{"compound": "Co", "space_group": "P6/mmm", "system": "(0001) surface, 4.0 Å film", "method": "PBEsol", "density of states within about 0.2 eV of the Fermi energy [states/eV per atom]": 1.466, "degree of spin polarisation around E_F [%]": -70.85, "maximum site-projected spin moment [μ_B]": 1.825, "orbital magnetic moment μ_L of the most magnetic species [μ_B]": 0.071}
{"compound": "tetragonal ScZr2Zn3", "space_group": "P4/mmm", "system": "(101) face, 12.4 Å film", "method": "r2SCAN", "density of states within about 0.2 eV of the Fermi energy [states/eV per atom]": 0.799}
{"compound": "Ti3TaIn2", "space_group": "P-3m1", "system": "(11-20) surface, 9.3 Å film", "method": "r²SCAN+SOC", "density of states within about 0.2 eV of the Fermi energy [states/eV per atom]": 1.085}
{"compound": "tetragonal MoCr8", "space_group": "I4/mmm", "system": "(101) face, 10.8 Å film", "method": "PBEsol", "density of states within about 0.2 eV of the Fermi energy [states/eV per atom]": 0.969}
{"compound": "tetragonal CoGaGe", "space_group": "P4/nmm", "system": "(100) face, 9.8 Å film", "method": "BEEF-vdW", "density of states within about 0.2 eV of the Fermi energy [states/eV per atom]": 0.515, "maximum site-projected spin moment [μ_B]": 0.000}
{"compound": "tetragonal La3AuZn2", "space_group": "P4/mmm", "system": "(110) face, 10.5 Å film", "method": "LDA (VWN)", "density of states within about 0.2 eV of the Fermi energy [states/eV per atom]": 1.002}
{"compound": "cubic dinickel boride", "space_group": "Fm-3m", "system": "(311) face, 8.7 Å film", "method": "HSE06", "density of states within about 0.2 eV of the Fermi energy [states/eV per atom]": 0.211}
{"compound": "hexagonal Mg3La3Pd2In", "space_group": "P-62m", "system": "(10-10) face, 13.0 Å film", "method": "HSE06", "density of states within about 0.2 eV of the Fermi energy [states/eV per atom]": 0.674}
{"compound": "tetragonal Ni2MnGa", "space_group": "I4/mmm", "system": "(100) face, 5.6 Å film", "method": "LDA", "density of states within about 0.2 eV of the Fermi energy [states/eV per atom]": 0.718, "degree of spin polarisation around E_F [%]": -33.03, "maximum site-projected spin moment [μ_B]": 3.704}
{"compound": "trigonal Nb2CuCS2", "space_group": "P3m1", "system": "(11-20) face, 5.0 Å film", "method": "r2SCAN", "density of states within about 0.2 eV of the Fermi energy [states/eV per atom]": 0.256}
{"compound": "rhombohedral SrMgPd4Sn2", "space_group": "R-3m", "method": "HSE06", "density of states within about 0.2 eV of the Fermi energy [states/eV per atom]": 0.375}
{"compound": "Mg2Ag2In", "system": "(100) film, about 8 Å thick (on the ordered crystal's own axes), with Au for the outermost Ag", "method": "PBEsol", "density of states within about 0.2 eV of the Fermi energy [states/eV per atom]": 0.388}